Simulation summary

Cu2 La1 S4 Y1 (P-3m1) | r2SCAN | formation energy per atom: -1.53 eV atom⁻¹
Hf2 Mo3 Ta1 (Cmm2) | PET-OMAD-S (machine-learned potential) | formation energy per atom: 0.05 eV atom⁻¹
Be1 Hg5 Se4 Te2 (P3m1) | PBEsol | formation energy per atom: -0.16 eV atom⁻¹
RhNiCuSn (F-43m) | AM05 | formation energy per atom: -0.25 eV atom⁻¹
Al2 B1 In3 Sb6 (Pmm2) | r2SCAN | formation energy per atom: -0.05 eV atom⁻¹
Al5 In1 N6 (P31m) | PBEsol | formation energy per atom: -1.21 eV atom⁻¹
Al2 As3 In2 N1 (Amm2) | PBEsol | formation energy per atom: -0.23 eV atom⁻¹
ilmenite-type zinc metastannate (R-3) | SevenNet-0 (machine-learned potential) | formation energy per atom: -1.55 eV atom⁻¹